Simulation summary

unsupported 6-cation-layer (001) slab cleaved from ferroelectric o-HfO<sub>2</sub> (Pca21), polar axis ∥ c, biaxial strain ε = +3%, uncapped, P+ and P− faces as in the as-cut film; HSE06 on r2SCAN+rVV10 geometries (remark: not checked against measurements; the film left that phase as it relaxed, and what it became depends on the search; the k-mesh can miss a band edge); ionisation energy (polarization's positive face): 8.33 eV; ionisation energy (polarization's negative face): 8.33 eV; electron affinity (polarization's positive face): 3.12 eV; electron affinity (polarization's negative face): 3.12 eV; calculated band gap (counting any surface states): 5.20 eV